According to RPBE + harmonic transition-state theory on rescaled r²SCAN geometries and vibrations, S migration by the interstitial mechanism in Ru (P63/mmc) (in the fastest direction, within the (001) plane, under 1 bar each of H2S and H2, as if the solution stayed dilute and no compound formed) (remark: not checked against measurements; the small cell strains the interstitial, raising its energy; the small cell strains the saddle, raising its energy) has a log₁₀[Φ/(atoms m⁻¹ s⁻¹)] at 100 °C of -48.0, a log₁₀[Φ/(atoms m⁻¹ s⁻¹)] at 400 °C of -17.9 and a log₁₀[Φ/(atoms m⁻¹ s⁻¹)] at 800 °C of -3.8.

According to r²SCAN+rVV10 + harmonic transition-state theory on rescaled r²SCAN geometries and vibrations, interstitial helium ($\mathrm{He_{i}}$) diffusion in Ti (#194) (in a 1 bar helium atmosphere, along [001] where transport is fastest, solute assumed to remain dilute and form no compounds) (remark: not checked against measurements) has a log₁₀[Φ/(atoms m⁻¹ s⁻¹)] at 100 °C of -26.5, a log₁₀[Φ/(atoms m⁻¹ s⁻¹)] at 400 °C of -7.0 and a log₁₀[Φ/(atoms m⁻¹ s⁻¹)] at 800 °C of 2.1.

According to r²SCAN+rVV10 + harmonic transition-state theory on rescaled r²SCAN geometries and vibrations, Ar migration by the interstitial mechanism in W (Im-3m) (under 1 bar of Ar, as if the solution stayed dilute and no compound formed) (remark: not checked against measurements; the small cell strains the interstitial, raising its energy; the small cell strains the saddle, raising its energy) has a log₁₀[Φ/(atoms m⁻¹ s⁻¹)] at 100 °C of -196.7, a log₁₀[Φ/(atoms m⁻¹ s⁻¹)] at 400 °C of -102.4 and a log₁₀[Φ/(atoms m⁻¹ s⁻¹)] at 800 °C of -58.6.

At the PBEsol + harmonic transition-state theory on rescaled r²SCAN geometries and vibrations level, interstitial carbon ($\mathrm{C_{i}}$) diffusion in HfB$_{2}$ (#191) (fast-diffusion direction, which lies in the (001) plane, CH$_{4}$/H$_{2}$ atmosphere at 1 bar per gas, dilute-limit model excluding compound formation) (remark: not checked against measurements) shows a log₁₀[Φ/(atoms m⁻¹ s⁻¹)] at 100 °C of -73.2, a log₁₀[Φ/(atoms m⁻¹ s⁻¹)] at 400 °C of -28.2 and a log₁₀[Φ/(atoms m⁻¹ s⁻¹)] at 800 °C of -7.1.

According to r²SCAN+rVV10 + harmonic transition-state theory on rescaled r²SCAN geometries and vibrations, interstitial helium ($\mathrm{He_{i}}$) diffusion in TiAl$_{3}$ (#139) ((001) plane, fastest direction, P_He = 1 bar, dilute-solution assumption, ignoring compound formation) (remark: not checked against measurements) has a log₁₀[Φ/(atoms m⁻¹ s⁻¹)] at 100 °C of -40.4, a log₁₀[Φ/(atoms m⁻¹ s⁻¹)] at 400 °C of -14.7 and a log₁₀[Φ/(atoms m⁻¹ s⁻¹)] at 800 °C of -2.8.

According to RPBE + harmonic transition-state theory, interstitial phosphorus ($\mathrm{P_{i}}$) diffusion in Ni (#225) (FM, p(P2) = 1 bar, dilute-solution approximation, compound formation neglected) (remark: not checked against measurements) has a log₁₀[Φ/(atoms m⁻¹ s⁻¹)] at 100 °C of -1.6, a log₁₀[Φ/(atoms m⁻¹ s⁻¹)] at 400 °C of 7.3 and a log₁₀[Φ/(atoms m⁻¹ s⁻¹)] at 800 °C of 11.5.

At the RPBE + harmonic transition-state theory on rescaled r²SCAN geometries and vibrations level, interstitial chlorine ($\mathrm{Cl_{i}}$) diffusion in Ta$_{2}$C (#164) (Cl on the C site with that C atom displaced, fastest direction, in the (001) plane, 1 bar each of HCl and H$_{2}$, dilute limit, no compound formation) (remark: not checked against measurements; the lowest interstitial has a host atom off its site, which may take a high barrier to reach; in the undisturbed crystal it would dissolve less, bind to vacancies more strongly and perhaps move faster; one saddle of the network is mostly a move of host atoms, with an assumed prefactor; one hop wasn't confirmed by a DFT saddle, so a barrier may be higher; reaching this path from the most stable site may cost more) shows a log₁₀[Φ/(atoms m⁻¹ s⁻¹)] at 100 °C of -90.8, a log₁₀[Φ/(atoms m⁻¹ s⁻¹)] at 400 °C of -42.9 and a log₁₀[Φ/(atoms m⁻¹ s⁻¹)] at 800 °C of -20.7.

According to r²SCAN + harmonic transition-state theory, interstitial helium ($\mathrm{He_{i}}$) diffusion in Ni$_{3}$Si (#221) (at 1 bar He, assuming a dilute solution and no compound formation) (remark: not checked against measurements) has a log₁₀[Φ/(atoms m⁻¹ s⁻¹)] at 100 °C of -59.2, a log₁₀[Φ/(atoms m⁻¹ s⁻¹)] at 400 °C of -25.2 and a log₁₀[Φ/(atoms m⁻¹ s⁻¹)] at 800 °C of -9.5.